DFT results

formula; symmetry; case; theory; remark; result
gaseous SiHCl; -; name: chlorosilylene; ωB97X-D3(BJ); -; "harmonic wavenumber (mode 1 of 3 in ascending order) 536 cm-1; harmonic wavenumber (mode 2 of 3 in ascending order) 834 cm-1; harmonic wavenumber (mode 3 of 3 in ascending order) 2063 cm-1"
β-Si3N4; P63/m; C on Si's site next to Mg on Si's site, charge -1, C1 symmetry, local vibrational mode: the 3rd highest of 3 found about its light atoms, mostly of atoms other than the defect's C, in a phonon gap; HSE06 at r²SCAN's lattice; "its lab check passed, but had no case like this; further local modes may be missing; may lie within the host's longitudinal optical band"; harmonic wavenumber 782 cm-1